First-principles data

a-In–Ga–Zn–O with cation ratio In:Ga:Zn = 3:1:2, O vacancy (charge +1; the missing O was bonded to 4 In; nearest metals In at 1.9 Å, In at 2.2 Å, In at 2.3 Å, In at 2.4 Å and Ga at 3.4 Å); HSE06 on r2SCAN geometries (remark: not checked against measurements; a learned potential made the glass; it may ionize in a larger cell); overall ESR hyperfine broadening from In, Ga and H nuclei (standard deviation σ) 295.2 mT; RMS field spread σB of the whole In, Ga and H EPR hyperfine pattern about its center of gravity (largest single-nucleus contribution excluded) 40.5 mT; participation ratio P of the spin distribution (~170-atom cell, whole cell = 1) 0.045
Ir in Fm-3m, hydrogen atoms inserted at random interstitial positions, 2.9 defects per 100 lattice sites, static lattice, directionally averaged; LDA + Kubo-Greenwood on PBEsol geometries (remark: not checked against measurements; the extrapolation to zero broadening is over 20% unsure; spin-orbit coupling, which is left out, would probably raise it); ρ_res 0.69 μΩ cm; residual resistivity per unit defect concentration 0.24 μΩ cm per % of sites
first intermediate of Si–O bond scission in SiF3-OSiH3 (SiO2 cluster model) by aqueous OH⁻, 3 further explicit waters, etchant at 1 mol/L, associative path; at this point: adduct; ωB97M-V/SMD//B3LYP-D4; Si(central)–O(leaving) Wiberg index 0.64; central Si atomic charge (IAO) 1.99 e; IAO charge q(O) of the leaving atom -1.01 e
an O vacancy holding one H in amorphous In-Ga-Zn oxide (In:Ga:Zn = 2:3:1), charge -1, with H bonded to In at 1.78 Å, and 2.49 Å from the nearest O; DFT (r2SCAN) (remark: a learned potential made the glass; this method's wavenumbers just missed their lab check); frequency of the highest harmonic H mode 1579 cm-1; H Bader charge -0.43 e
F_O in amorphous In-Ga-Zn-O (In:Ga:Zn = 1:1:4), O site originally coordinated by two Ga (1.84, 1.88 Å) and two Zn (2.02, 2.25 Å), Fermi level at the CBM, relative to ½F2 and ½O2; HSE06 (relaxed in HSE06) (remark: a learned potential made the glass; not checked against measurements; one site in one model; includes a lasting rearrangement of the glass); ΔEf (charge +1) -0.87 eV; ΔEf (charge -1) 0.83 eV
gaseous Hf(MeCp)Me, name: methyl(methylcyclopentadienyl)hafnium; ωB97X-D3(BJ); Hirshfeld partial charge on hafnium 0.37 e; Hirshfeld charge of the methylcyclopentadienyl group -0.10 e; net Hirshfeld charge on the Me ligand -0.27 e
clean Si-Co-Si trilayer-terminated CoSi2(111), N atom (bonded to 2 H, and to Si and Co of the surface) of intact adsorbed NH2, surface coverage 0.91 nm⁻²; r2SCAN on r2SCAN+rVV10 geometries; atoms-in-molecules (AIM) charge on N in the ground state -1.54 e; Bader charge on core-ionised N, counting the hole's positive charge -1.40 e; ΔN_Bader of the adsorbate (core-hole state minus ground state, overestimates charge transfer) 0.44
Al(CH3)2I* dissociation into Al(CH3)I* and CH3* on Cu(111); RPBE//rev-vdW-DF2; Ea from the adsorbed reactant 0.78 eV; apparent activation barrier, referenced to the gas-phase reactant 0.30 eV
amorphous SiO2 with 4.1×10¹⁴ OH/cm², bis(tert-butylimido)bis(dimethylamido)molybdenum adsorbed on a full inhibitor layer of trimethoxy(propyl)silane (bound by Si(nPr)(OMe)3 + H* → SiC5H13O2* + CH4O; 2.8 per nm²), cell footprint 1.45 nm²; transition-state theory on ωB97M-V//r2SCAN+rVV10 (remark: not checked against measurements; one patch of a glass that a learned potential made; the slab has a lower form; with estimated vibrations); molecular desorption activation energy from the local Arrhenius slope at 250 °C 0.85 eV; base-10 logarithm of the rate constant for desorption of the intact molecule in s⁻¹ at 150 °C 9.6; base-10 logarithm of the rate constant for desorption of the intact molecule in s⁻¹ at 250 °C 11.6; base-10 logarithm of the rate constant for desorption of the intact molecule in s⁻¹ at 350 °C 12.9
reaction MoO2Cl2* + H* → MoO2Cl* + HCl* on Mo/Si-terminated tetragonal MoSi2(110); r2SCAN+rVV10//rev-vdW-DF2 (remark: the same calculation in rev-vdW-DF2 missed its lab check; probably too high; only an estimate, as no saddle converged); transition-state energy relative to the separately adsorbed reactants 1.72 eV
bare W(110) surface, reaction [C2H3O2]* + Mo(NtBu)2(NMe2)2 → NMe2* + [C2H3O2]Mo(NtBu)2(NMe2)* (Mo(NtBu)2(NMe2)2 = bis(tert-butylimido)bis(dimethylamido)molybdenum) at a full inhibitor layer of acetic acid (bound by AcOH → C2H3O2* + ½ H2; 7.4 per nm²), lateral cell area 1.48 nm², under 10 Pa of gas; transition-state theory on optB88-vdW//r2SCAN+rVV10 (remark: not checked against measurements; from a constrained structure, not a true saddle; the final products' energy is unknown; with estimated vibrations); lg(r_net / s⁻¹) per site, competing pathways excluded, T = 150 °C -80.4; lg(r_net / s⁻¹) per site, competing pathways excluded, T = 250 °C -66.3; lg(r_net / s⁻¹) per site, competing pathways excluded, T = 350 °C -56.7
gaseous GaCl2(SMe)⁻, doublet, anion of: dichloro(methanethiolato)gallium; ωB97X-D3(BJ); Hirshfeld spin population on the methanethiolato ligand 0.16
amorphous HfO2, one Ar atom, at one cell's lowest site, centred 1.68 Å from the nearest atom of the undisturbed glass, closest contact Ar to O 2.62 Å; PBE0-D3(BJ) on r2SCAN+rVV10 geometries (remark: not checked against measurements; a learned potential made the glass; bonds of the glass change); solution energy (relative to the free gas, negative if bound) 1.68 eV
amorphous InGaZnO4, Ga atom (bonded to 4 O at 1.79 to 1.90 Å), pristine, quenched model 4; HSE06 on r2SCAN geometries (remark: such values missed their lab check; a learned potential made the glass); ⁷¹Ga QCC (C_Q) -25.2 MHz
oxygen vacancy with incorporated chlorine near the interface between amorphous HfO2 and the amorphous In2O3 beneath it, at a depth of 2.0 Å in amorphous HfO2 from interface 1; TASK (remark: one site in one model; a metastable level in HSE06; includes a wider rearrangement of the stack; the same calculation in HSE06 missed its lab check); (+3/+2) charge transition level above the VBM of amorphous In2O3 1.00 eV
the aqueous cleavage of the Si-C bond of Si(OH)3-CH3 (a cluster model of a low-k organosilicate) by OH⁻, 3 further explicit waters, etchant at 1 mol/L, associative path; ωB97M-V/SMD//B3LYP-D4 (remark: this method missed its lab check); electronic energy of the reactant complex relative to the isolated reactants -78.1 kJ mol⁻¹; electronic energy of transition state 1 (silicon–oxygen bond formation) referenced to the infinitely separated reactants -24.8 kJ mol⁻¹; electronic energy change on forming the intermediate adduct from the isolated reactants -47.8 kJ mol⁻¹; electronic energy of TS2 (Si-C bond cleavage and H transfer) relative to the separated reactants 54.4 kJ mol⁻¹; electronic energy change from the isolated reactants to the product complex -160.0 kJ mol⁻¹
B4 ZnO, N incorporated on the O sublattice (N_O), spin magnetic moments of 1 and 0 μB in charge states 0 and -1, respectively; r2SCAN + one-dimensional multiphonon theory with HSE06 coupling (remark: this level is far from its measurements; from an extrapolated curve; other routes probably dominate; near or past the s-wave limit, so it only shows fast capture; depends on where the coupling is taken; such values missed their lab check badly, and real capture can be far faster); hole capture cross section by direct multiphonon emission at 300 K for the defect in charge state -1 9.9e-14 cm²
slab of Si0.5Ge0.5(100)-(2×1) with one Cl at each end of every surface dimer, recoil ejection of Cl from the surface, kick 50° from the outward normal at a random open azimuth to the Cl atom, which has 1 Cl-Ge bond to the surface and is outermost, 1.22 nm² cell at 0 K; DFT (r2SCAN); initial length of the Cl–Ge bond to the surface 2.17 angstrom; net atomic charge from Bader analysis of the Cl atom about to be kicked -0.51 e
gas-phase addition of SiH4 to WOCl4 to form WH(SiH3O)Cl4; ωB97M-V//ωB97X-D3(BJ); κ_Eck at 100 °C for the highest-lying TS 1.1; κ_Eck at 200 °C for the highest-lying TS 1; κ_Eck at 300 °C for the highest-lying TS 1; κ_Eck at 400 °C for the highest-lying TS 1
amorphous Ta2O5 with 4.7×10¹⁴ OH/cm², reaction O-[C4H12NSi]* + Ru(EtCp)2 → O-Ru(EtCp)* + [C4H12NSi]EtCp (Ru(EtCp)2 = bis(ethylcyclopentadienyl)ruthenium) at a full inhibitor layer of bis(dimethylamino)dimethylsilane (bound by SiMe2(NMe2)2 + H* → SiC4H12N* + C2H7N; 3.1 per nm²), less one molecule per cell,, cell footprint 1.27 nm²; HSE06-D3(BJ)//r2SCAN+rVV10 (remark: not checked against measurements; from a constrained structure, not a true saddle; one patch of a glass that a learned potential made; the slab has a lower form); transition-state energy relative to the separated reactants 4.41 eV; reaction barrier from the adsorbed state 5.22 eV
two-dimensional GeSe monolayer with the SnS-type lattice, under -1% biaxial strain, relaxed from a polar initial structure; DFT (PBEsol) (remark: not checked against measurements); σ_armchair (2D, tension positive) -0.63 N/m; 2D stress in the zigzag direction (tensile positive) -0.88 N/m
gas-phase reaction Zn(NiPr2)2 → Zn(NiPr2) + NiPr2; a collision-limit estimate on CCSD(T)//PBE0-D3(BJ) (remark: not checked against measurements); log₁₀ of the upper-bound high-pressure-limit rate coefficient in s⁻¹ at 200 °C -15.3; log₁₀ of the upper-bound high-pressure-limit rate coefficient in s⁻¹ at 300 °C -8.9; log₁₀ of the upper-bound high-pressure-limit rate coefficient in s⁻¹ at 400 °C -4.4
gaseous GaH(NH3), name: amminehydridogallium; PBE0-D3(BJ)//ωB97X-D3(BJ) (remark: not checked against measurements; the ion is at best metastable; a dipole-bound anion wouldn't show in this basis); adiabatic electron affinity (anion is a weakly bound complex of fragments) 0.00 eV
nitrided SiO2 film on the Si(001) substrate, N dangling bond (backed by two Si) with O in place of the N (charge 0; 1.9 Å into the amorphous SiO2 from the interface; nearest its centre are O at 0.0 Å, Si at 1.6 Å and Si at 1.6 Å) in a stack; PBEsol on HSE06 geometries (remark: atoms' shifts narrowly missed their lab check; one small model of the interface); mean initial-state Si 2p core-level shift (CLS) in binding energy due to the defect for 2 atoms at 1.6 Å from its centre 0.32 eV; mean defect-induced chemical shift of the oxygen 1s binding energy (initial state, 2 atoms, lower-valued of 2 environments at 2.6 Å from the defect centre) 0.04 eV; defect-induced O 1s XPS binding energy shift in the initial-state approximation for the one atom of the higher-valued of 2 types located 2.6 Å from the center of the defect 0.15 eV; mean initial-state O 1s core-level shift (CLS) in binding energy due to the defect for 3 atoms at 2.7 Å from its centre 0.10 eV; O 1s ΔBE due to the defect (initial state, single atom, r = 2.9 Å from the defect centre) -0.03 eV; Si 2p ΔBE due to the defect (initial state, single atom, r = 3.3 Å from the defect centre) 0.03 eV